FeBa<sub>15</sub>P<sub>48</sub> [P1] was studied in r²SCANh (remark: the magnetic order is undecided), where its total magnetic moment per atom equals 0.06 Bohr magnetons per atom.